Mo3Al in Pm-3n, interstitial P, under 1 bar of P2, if no compound forms by RPBE on rescaled r2SCAN geometries (remark: not checked against measurements) => log10 of the solubility in P atoms per host atom (100 °C) -50.4, log10 of the solubility in P atoms per host atom (400 °C) -29.9, log10 of the solubility in P atoms per host atom (800 °C) -20.4
NbSi2 in P6222, interstitial P, under 1 bar each of PH3 and H2, if no compound forms by r2SCAN+rVV10 on rescaled r2SCAN geometries (remark: not checked against measurements) => log10 of the solubility in P atoms per host atom (100 °C) -37.5, log10 of the solubility in P atoms per host atom (400 °C) -20.7, log10 of the solubility in P atoms per host atom (800 °C) -12.8
tantalum in No. 229, one phosphorus atom captured by a single vacancy, equilibrium vacancies, 1 bar PH3 + 1 bar H2, compound formation excluded by r2SCAN+rVV10 on rescaled r2SCAN geometries (remark: not checked against measurements; beyond the dilute limit, so only a formal value) => log10 of the solubility in P atoms per host atom (100 °C) 13.3, log10 of the solubility in P atoms per host atom (400 °C) 8.1, log10 of the solubility in P atoms per host atom (800 °C) 5.9
tungsten disilicide in No. 139, point defect P_i, p(PH3) = p(H2) = 1 bar, assuming no compound formation by r2SCAN+rVV10 on rescaled r2SCAN geometries (remark: not checked against measurements) => log10 of the solubility in P atoms per host atom (100 °C) -86.1, log10 of the solubility in P atoms per host atom (400 °C) -47.3, log10 of the solubility in P atoms per host atom (800 °C) -29.2
RhAl in Pm-3m, interstitial P, under 1 bar of P2, if no compound forms by r2SCAN+rVV10 on rescaled r2SCAN geometries (remark: not checked against measurements; the small cell strains the interstitial, raising its energy) => log10 of the solubility in P atoms per host atom (100 °C) -70.2, log10 of the solubility in P atoms per host atom (400 °C) -40.8, log10 of the solubility in P atoms per host atom (800 °C) -27.1